First-principles data

Fe₃NiSi (space group P2₁3, cubic), (001) in-plane biaxial strain of +3.6%, no out-of-plane cell relaxation; SevenNet-l3i5 (machine-learned potential); energy difference ΔE with respect to the unstrained lattice: 33.96 meV per atom; average of the two in-plane principal stresses (tension taken as positive): 12.25 GPa
Al2B3P5 (space group R3m); PBEsol; volume: 14.8 Å³ per atom
KScAg4O4 (space group I-4m2), at 10 GPa; PBEsol (remark: doubtful); hole effective mass m_h* harmonically averaged over directions: 1.539 m0
AuCo₂ (space group I4/mmm, tetragonal); PBE (remark: without LO-TO splitting); top zone-centre optical mode: 247 cm^-1
BiGeSbTe₄, free-standing 2D crystal; GLLB-SC; m_e*: 0.11 m0
AgAsK₂ (space group P6₃/mmc, hexagonal); PBEsol; formation energy: -0.25 eV/atom
boron nitride, free-standing 2D crystal; PET-OMAD-S (machine-learned potential); in-plane ⟨Y_2D⟩: 261.0 N/m
CoGe₆NiRu (space group Imm2, orthorhombic), at the lattice parameters of RuCoNiSi₆; PBEsol; average distance from each atom to its closest neighbor: 2.324 Å; first-shell ⟨d⟩ at the Ge site: 2.558 Å
cubic perovskite BZO, under 6 GPa pressure; PBE; wavenumber of the lowest-lying optical phonon at the Brillouin zone centre (negative if imaginary): 114.7 cm^-1
Si₄Ti₂VW (space group Pmm2, orthorhombic), -0.75% biaxial strain parallel to (001); PBE; unit cell dimension a: 3.100 Å; lattice constant b: 7.830 Å; c-axis lattice parameter: 4.742 Å; crystallographic density D_x: 6.389 g/cm³; average distance from each atom to its closest neighbor: 2.559 Å; min. Si–1NN distance: 2.518 Å
AgCuBr2 (space group P-4m2); HSE03; calculated band gap E_g: 1.95 eV
AlGa₄InP₆ (space group R3, rhombohedral), -2% biaxial strain parallel to (0001); r2SCAN+D3(BJ) (remark: without LO-TO splitting); top zone-centre optical mode: 470 cm^-1